DFT results

- Mn3Al4Si3 in P4/nmm, No. 129: r2SCAN meta-GGA mass density 4.76 g cm⁻³, formation energy with respect to competing phases 46 meV/atom, energy of cohesion 4.05 eV/atom, Fermi-level density of states 0.15 per eV per atom
- Hf21TlGeC14Sb13 in R3, No. 146: r2SCAN meta-GGA mass density 9.28 g cm⁻³, formation energy with respect to competing phases 18 meV/atom, energy of cohesion 6.38 eV/atom, Fermi-level density of states 0.22 per eV per atom
- Mg5Sb4O15 in P1, No. 1: r2SCAN meta-GGA mass density 5.40 g cm⁻³, formation energy with respect to competing phases 70 meV/atom, energy of cohesion 4.70 eV/atom
- LaBiGa2O6 in Cmc2_1, No. 36: r2SCAN meta-GGA mass density 7.61 g cm⁻³, formation energy with respect to competing phases 48 meV/atom, energy of cohesion 5.18 eV/atom
- LiSc8(NH)(NH2)3F20 in P1: r2SCAN meta-GGA mass density 2.79 g cm⁻³, formation energy with respect to competing phases 35 meV/atom, energy of cohesion 5.26 eV/atom
- CaCu2O2 in I4_1/amd, No. 141: r2SCAN meta-GGA mass density 5.07 g cm⁻³, formation energy with respect to competing phases 71 meV/atom, energy of cohesion 4.65 eV/atom
- NiMn3Mo2N6 in P-3m1, No. 164: r2SCAN meta-GGA mass density 6.98 g cm⁻³, formation energy with respect to competing phases 48 meV/atom, energy of cohesion 5.01 eV/atom, Fermi-level density of states 0.33 per eV per atom
- Sc2Ta3Hg2C4 in P63/mmc: r2SCAN meta-GGA mass density 11.57 g cm⁻³, formation energy with respect to competing phases 37 meV/atom, energy of cohesion 6.41 eV/atom, Fermi-level density of states 0.41 per eV per atom
- Lu8Nb8O31 in P1, No. 1: r2SCAN meta-GGA mass density 7.73 g cm⁻³, formation energy with respect to competing phases 39 meV/atom, energy of cohesion 7.07 eV/atom
- Ca2InGaO5 in Ima2, No. 46: r2SCAN meta-GGA mass density 4.77 g cm⁻³, formation energy with respect to competing phases 61 meV/atom, energy of cohesion 5.12 eV/atom
- Li29Zn2O(CN2)15(NH2) in Cm, No. 8: r2SCAN meta-GGA mass density 1.70 g cm⁻³, formation energy with respect to competing phases 34 meV/atom, energy of cohesion 4.71 eV/atom
- Nowotny–Juza lithium zinc arsenide: r2SCAN+rVV10 mass density 4.81 g cm⁻³, formation energy with respect to competing phases -123 meV/atom, energy of cohesion 2.73 eV/atom; vs measured: density 4.58 g/cm³ (zincblende)
- K2Sr14Ge3Te9 in P1, No. 1: r2SCAN+rVV10 mass density 4.60 g cm⁻³, formation energy with respect to competing phases 50 meV/atom, energy of cohesion 3.74 eV/atom
- Mg2Hf3Zr2O12 in P-1: r2SCAN meta-GGA mass density 7.23 g cm⁻³, formation energy with respect to competing phases 41 meV/atom, energy of cohesion 7.14 eV/atom
- KReN2 in P6_3/mmc, No. 194: r2SCAN meta-GGA mass density 8.81 g cm⁻³, formation energy with respect to competing phases 73 meV/atom, energy of cohesion 4.76 eV/atom
- Y2Pd2O5 in P4_2/m, No. 84: r2SCAN meta-GGA mass density 6.97 g cm⁻³, formation energy with respect to competing phases 3 meV/atom, energy of cohesion 5.82 eV/atom
- BiTcO5 in P-1, No. 2: r2SCAN+rVV10 mass density 5.85 g cm⁻³, formation energy with respect to competing phases -27 meV/atom, energy of cohesion 4.82 eV/atom
- Ba3CrNb32O56 in Pm, No. 6: r2SCAN meta-GGA mass density 6.25 g cm⁻³, formation energy with respect to competing phases 14 meV/atom, energy of cohesion 6.79 eV/atom
- HfSeS in P-3m1, No. 164: r2SCAN meta-GGA mass density 6.40 g cm⁻³, formation energy with respect to competing phases 7 meV/atom, energy of cohesion 5.62 eV/atom
- SrY2Ge2Te in Pmmn, No. 59: r2SCAN meta-GGA mass density 5.46 g cm⁻³, energy of cohesion 4.50 eV/atom, Fermi-level density of states 0.429 per eV per atom
- BaW6N9 in P-62m, No. 189: r2SCAN meta-GGA mass density 10.96 g cm⁻³, formation energy with respect to competing phases -14 meV/atom, energy of cohesion 6.47 eV/atom, Fermi-level density of states 0.15 per eV per atom
- ZnBeF4 in Pnma: r2SCAN meta-GGA mass density 3.72 g cm⁻³, formation energy with respect to competing phases 39 meV/atom, energy of cohesion 4.47 eV/atom
- D022 TaPt3 in I4/mmm: r2SCAN meta-GGA mass density 20.41 g cm⁻³, formation energy with respect to competing phases 12 meV/atom, energy of cohesion 7.01 eV/atom, Fermi-level density of states 0.35 per eV per atom
- Sc5GaN5 in P4/mmm, No. 123: r2SCAN meta-GGA mass density 4.61 g cm⁻³, energy of cohesion 6.11 eV/atom, Fermi-level density of states 0.224 per eV per atom
- TiAl in Pmma: r2SCAN meta-GGA mass density 3.85 g cm⁻³, formation energy with respect to competing phases -17 meV/atom, energy of cohesion 4.58 eV/atom, Fermi-level density of states 0.55 per eV per atom; vs measured: TiAl (L1_0, P4/mmm): cohesive energy 4.51 eV per atom; TiAl (P4/mmm): density 3.91 g/cm³
- NaMg15Zn16HTe31 in Cm, No. 8: HSEsol mass density 4.61 g cm⁻³
- Ni12Ir4Ge10BAs5 in P1, No. 1: r2SCAN-L mass density 9.46 g cm⁻³, Fermi-level density of states 0.39 per eV per atom
- La2RuPtAl2 in Pmc2_1, No. 26: r2SCAN meta-GGA mass density 8.16 g cm⁻³, formation energy with respect to competing phases 33 meV/atom, energy of cohesion 5.32 eV/atom, Fermi-level density of states 0.69 per eV per atom
- Hf6Pd4Pt4Al3Sn3 in P-4m2: r2SCAN meta-GGA mass density 11.82 g cm⁻³, energy of cohesion 5.85 eV/atom, Fermi-level density of states 0.35 per eV per atom
- InHf2S4 in Cmcm: r2SCAN meta-GGA mass density 6.68 g cm⁻³, formation energy with respect to competing phases 155 meV/atom, energy of cohesion 5.24 eV/atom, Fermi-level density of states 0.31 per eV per atom
- CdZnBe2S4 in Pc, No. 7: r2SCAN+rVV10 mass density 3.79 g cm⁻³, energy of cohesion 3.92 eV/atom
- Ca3TeSeS in P6_3mc, No. 186: r2SCAN+rVV10 mass density 3.71 g cm⁻³, formation energy with respect to competing phases 42 meV/atom, energy of cohesion 4.70 eV/atom